Task: estimate the binary-encounter-Bethe (BEB) theory on G0W0 levels//ωB97X-D3(BJ) result for gaseous Sn(OH)(dmamp) (name: (1-dimethylamino-2-methyl-2-propoxo)(hydroxo)tin) (remark: not checked against measurements).
Answer: total electron impact ionisation cross-section at 10 eV 0.429 Å², total electron impact ionisation cross-section at 12 eV 1.51 Å², total electron impact ionisation cross-section at 15 eV 4.27 Å², total electron impact ionisation cross-section at 20 eV 10.3 Å², total electron impact ionisation cross-section at 30 eV 19.1 Å² and total electron impact ionisation cross-section at 50 eV 26.3 Å²

Task: estimate the binary-encounter-Bethe (BEB) theory on Hartree-Fock orbitals with an ωB97M-V threshold result for gaseous VO(OH)2 (name: dihydroxooxovanadium) (remark: not checked against measurements; its ionization threshold is unsure).
Answer: total electron impact ionisation cross-section at 10 eV 0.0252 Å², total electron impact ionisation cross-section at 12 eV 0.105 Å², total electron impact ionisation cross-section at 15 eV 0.434 Å² and total electron impact ionisation cross-section at 20 eV 1.80 Å²

Q: What does binary-encounter-Bethe (BEB) theory on G0W0 levels//ωB97X-D3(BJ) give for gaseous SiHEt (name: ethylhydridosilicon) (remark: not checked against measurements)?
A: The total electron impact ionisation cross-section at 10 eV is 0.401 Å², the total electron impact ionisation cross-section at 12 eV is 1.11 Å², the total electron impact ionisation cross-section at 15 eV is 2.44 Å², the total electron impact ionisation cross-section at 20 eV is 4.90 Å², the total electron impact ionisation cross-section at 30 eV is 8.16 Å² and the total electron impact ionisation cross-section at 50 eV is 10.3 Å².

Task: estimate the binary-encounter-Bethe (BEB) theory on G0W0 levels//ωB97X-D3(BJ) result for gaseous GaCl(AsH3) (name: (arsine)chlorogallium) (remark: not checked against measurements).
Answer: total electron impact ionisation cross-section at 10 eV 0.160 Å², total electron impact ionisation cross-section at 12 eV 1.01 Å², total electron impact ionisation cross-section at 15 eV 3.07 Å², total electron impact ionisation cross-section at 20 eV 6.32 Å², total electron impact ionisation cross-section at 30 eV 10.1 Å² and total electron impact ionisation cross-section at 50 eV 12.5 Å²

Q: What does binary-encounter-Bethe (BEB) theory on G0W0 levels//ωB97X-D3(BJ) give for gaseous HfF3(NMe2) (name: (dimethylamido)trifluorohafnium) (remark: not checked against measurements)?
A: The total electron impact ionisation cross-section at 10 eV is 0.0810 Å², the total electron impact ionisation cross-section at 12 eV is 0.348 Å², the total electron impact ionisation cross-section at 15 eV is 1.03 Å², the total electron impact ionisation cross-section at 20 eV is 3.99 Å², the total electron impact ionisation cross-section at 30 eV is 8.80 Å² and the total electron impact ionisation cross-section at 50 eV is 13.3 Å².

Task: estimate the binary-encounter-Bethe (BEB) theory on G0W0 levels//ωB97X-D3(BJ) result for gaseous Si(O)Me (name: methyloxosilicon) (remark: not checked against measurements).
Answer: total electron impact ionisation cross-section at 10 eV 0.0667 Å², total electron impact ionisation cross-section at 12 eV 0.319 Å², total electron impact ionisation cross-section at 15 eV 1.14 Å², total electron impact ionisation cross-section at 20 eV 2.98 Å², total electron impact ionisation cross-section at 30 eV 5.52 Å² and total electron impact ionisation cross-section at 50 eV 7.59 Å²

Q: What does binary-encounter-Bethe (BEB) theory on Hartree-Fock orbitals with an ωB97M-V threshold give for gaseous MoI3 (name: molybdenum triiodide) (remark: not checked against measurements; its ionization threshold is unsure)?
A: The total electron impact ionisation cross-section at 10 eV is 0.367 Å² and the total electron impact ionisation cross-section at 12 eV is 1.87 Å².

Task: estimate the binary-encounter-Bethe (BEB) theory on G0W0 levels//ωB97X-D3(BJ) result for gaseous GeCpMe3 (name: (cyclopentadienyl)trimethylgermane) (remark: not checked against measurements).
Answer: total electron impact ionisation cross-section at 10 eV 0.501 Å², total electron impact ionisation cross-section at 12 eV 1.63 Å², total electron impact ionisation cross-section at 15 eV 4.46 Å², total electron impact ionisation cross-section at 20 eV 10.4 Å², total electron impact ionisation cross-section at 30 eV 18.8 Å² and total electron impact ionisation cross-section at 50 eV 25.0 Å²

Task: estimate the binary-encounter-Bethe (BEB) theory on G0W0 levels//ωB97X-D3(BJ) result for gaseous RuOBr (name: bromooxoruthenium) (remark: not checked against measurements; a ground state's spin is unsure).
Answer: total electron impact ionisation cross-section at 10 eV 0.0927 Å², total electron impact ionisation cross-section at 12 eV 0.763 Å², total electron impact ionisation cross-section at 15 eV 2.42 Å², total electron impact ionisation cross-section at 20 eV 5.06 Å², total electron impact ionisation cross-section at 30 eV 8.34 Å² and total electron impact ionisation cross-section at 50 eV 10.9 Å²

Task: estimate the binary-encounter-Bethe (BEB) theory on G0W0 levels//ωB97X-D3(BJ) result for gaseous TeH (name: tellurium monohydride) (remark: not checked against measurements).
Answer: total electron impact ionisation cross-section at 10 eV 0.374 Å², total electron impact ionisation cross-section at 12 eV 1.17 Å², total electron impact ionisation cross-section at 15 eV 2.42 Å², total electron impact ionisation cross-section at 20 eV 3.95 Å², total electron impact ionisation cross-section at 30 eV 5.61 Å² and total electron impact ionisation cross-section at 50 eV 6.27 Å²

Task: estimate the binary-encounter-Bethe (BEB) theory on G0W0 levels//ωB97X-D3(BJ) result for gaseous SbH(iPr)2 (name: hydridodiisopropylantimony) (remark: not checked against measurements).
Answer: total electron impact ionisation cross-section at 10 eV 0.501 Å², total electron impact ionisation cross-section at 12 eV 1.54 Å², total electron impact ionisation cross-section at 15 eV 4.24 Å², total electron impact ionisation cross-section at 20 eV 9.80 Å², total electron impact ionisation cross-section at 30 eV 17.4 Å² and total electron impact ionisation cross-section at 50 eV 22.9 Å²